With MACE-MPA-0 (machine-learned potential), we obtain for SrPtPb (P-6m2) a formation energy of -0.60 eV per atom.
Calculations on ordered In₀.₂₅Ga₀.₂₅Al₀.₅Sb (R3m) with SevenNet-l3i5 (machine-learned potential) yield a formation energy of -0.14 eV per atom.
Calculations on C₆H₁₂N₄O₈Si (P1̄) with rVV10 yield a formation energy of -0.40 eV per atom.
Calculations on C₂₆H₁₀N₄Te₄ (P1̄) with vdW-DF2 (remark: doubtful: it includes the strain energy of another functional's geometry) yield a formation energy of 0.10 eV per atom.
Calculations on Mo3NP (Cmcm) with DFT-r2SCAN yield a formation energy of -0.34 eV per atom.
With MACE-MPA-0 (machine-learned potential), we obtain for CoNi₂Sn₈ (P1̄) a formation energy of -0.05 eV per atom.
Calculations on ordered TaSe₀.₇₅S₁.₂₅ (Cm) (Cm ordered phase, 58% dissimilar pairs) with HSE06+D3(BJ) (remark: doubtful: it includes the strain energy of another functional's geometry) yield a formation energy of -1.09 eV per atom.
With PBEsol+D3, we obtain for Hg₅ZnSe₅Te (Pmm2) a formation energy of -0.21 eV per atom.
Calculations on MnFe₈Pd₃ (Pmmm) with DFT-HSE06 yield a formation energy of -0.20 eV per atom.
With DFT-r2SCAN, we obtain for HgPbSe (P4/nmm) a formation energy of -0.42 eV per atom.
With PET-OMat-S (machine-learned potential), we obtain for La₃FeInS₇ (P6₃) (remark: not the ground state) a formation energy of -1.53 eV per atom.
Calculations on Fe₂PtCu₈ (C2/m) with DFT-PBEsol yield a formation energy of 0.04 eV per atom.
Calculations on RuPdSb (F4̄3m) with DFT-r2SCAN yield a formation energy of -0.07 eV per atom.
With DFT-HSE06, we obtain for YPd2Al3 (P6/mmm) a formation energy of -1.00 eV per atom.
Calculations on Mn₃Fe₂Co₂ (R3m) with BEEF-vdW (remark: doubtful: it includes the strain energy of another functional's geometry) yield a formation energy of 0.16 eV per atom.
Calculations on Mg3La3Pt2Zn (P-62m) with SCAN (remark: doubtful: it includes the strain energy of another functional's geometry) yield a formation energy of -0.83 eV per atom.
Calculations on Ba2Ni2Pd2Sb3 (I-4m2) with DFT (LDA) (remark: doubtful: it includes the strain energy of another functional's geometry) yield a formation energy of -0.53 eV per atom.
Calculations on Bi₅As₄Se (Immm) with SCAN (remark: doubtful: it includes the strain energy of another functional's geometry) yield a formation energy of 0.04 eV per atom.
With MACE-MPA-0 (machine-learned potential), we obtain for SrSiOSe₂ (P2₁2₁2₁) a formation energy of -1.85 eV per atom.
Calculations on Cs4Au2BiP (Amm2) with TM yield a formation energy of -0.41 eV per atom.
With DFT-PBEsol, we obtain for VTaMnGe (F-43m) a formation energy of 0.04 eV per atom.
With MACE-MPA-0 (machine-learned potential), we obtain for Ru2CoSi (F-43m) a formation energy of 0.02 eV per atom.
Calculations on Sn₆CuTeSe (P6̄) with SevenNet-l3i5 (machine-learned potential) yield a formation energy of 0.04 eV per atom.
With DFT (LDA), we obtain for Sn₂Se₃ (R3̄m) a formation energy of -0.39 eV per atom.